Computed values

Formula & Symmetry & Functional & Result \\
\hline
Sc4CP2 & Pbam, #55 & DFT (r2SCAN) & C local moment -0.06 μ_B \\
RbEuCl3 & R3c & hybrid DFT (HSE06) & calculated minimum direct band gap 3.06 eV \\
CsTl2HgBr6 & Cm & r2SCAN+rVV10 & formation energy -0.92 eV/atom \\
Ba4NpHf3O12 & Im-3m, #229 & r2SCAN shifted to the HSE06 gap & direct absorption onset at α = 10 μm⁻¹ 6.55 eV; direct optical absorption coefficient α at λ = 589 nm 0.00 per μm; ideal solar cell efficiency for a 0.5 μm thick absorber with direct absorption only 0.1 % \\
TiTa4Mn5 & P4/mmm, #123 & DFT (r2SCAN) & DOS(EF) (with SOC) 0.41 per eV per atom; binding energy per atom relative to free atoms (SOC included) 5.22 eV/atom \\
MgScGaS4 & Pnma & DFT (r2SCAN) & E_hull 0.0 meV per atom; energy of cohesion 4.49 eV/atom; crystal density 3.04 g/cm3 \\
BaCa2LaAu4 & R-3m, #166 & DFT (r2SCAN) & calculated Eg^SOC 0.00 eV \\
CrZn4 & I4/m, #87 & DFT (r2SCAN) & volume-normalised absorption cross-section of a small spherical particle in water over 400–700 nm 14 μm²/μm³; volume-normalised absorption cross-section of a small spherical particle in water over 700–1350 nm 3.9 μm²/μm³ \\